compound  symmetry  system  theory  result
polar orthorhombic hafnia  Pca21  F–H defect pair (F_O–H_i), q = 0, 3-coordinate O site, point group C1  RPBE at r2SCAN's lattice  smallest bond length r(H–Hf) at the defect centre 1.953 angstrom; F-H bond distance at the defect site 2.022 angstrom
α-aluminum oxide  -  Hf–H defect pair (Hf_Al–H_i), C3 geometry, q = 0  RPBE at r2SCAN's lattice  H-Hf bond distance at the defect site 1.732 angstrom